First-principles data

At the r2SCAN+rVV10 level, SiMeCl3 adsorbed on Si(100)-(2×1), with one Cl on each dimer atom (coverage 0.85 per nm², intact) shows a shortest nonbonded distance from adsorbate Cl to surface Cl of 3.62 Å, a largest change in Si-Cl bond length on adsorption of 0.005 Å, a largest change in Si-C bond length on adsorption of -0.001 Å and a largest change in C-H bond length on adsorption of 0.000 Å.
According to r2SCAN+rVV10, SiMe3Cl adsorbed on Ge(100)-(2×1), with one Cl on each dimer atom (coverage 0.78 per nm², intact) has a shortest nonbonded distance from adsorbate Cl to surface Cl of 3.48 Å.
At the r2SCAN+rVV10 level, Si2Cl6 on chlorinated monoclinic HfO2(-111) with 2.3 terminal and 6.9 bridging Cl per nm² (coverage 0.76 per nm², intact) shows a shortest nonbonded distance from adsorbate Cl to surface Cl of 3.51 Å, a largest change in Si-Si bond length on adsorption of 0.034 Å and a largest change in Si-Cl bond length on adsorption of 0.007 Å.
According to r2SCAN+rVV10, Si0.5Ge0.5(100)-(2×1) with Cl-capped dimers (one Cl per dimer atom) and adsorbed Si2Cl6 (coverage 0.82 per nm², intact) (remark: one random arrangement of the alloy) has a shortest nonbonded distance from adsorbate Cl to surface Cl of 3.58 Å, a largest change in Si-Si bond length on adsorption of 0.033 Å and a largest change in Si-Cl bond length on adsorption of 0.005 Å.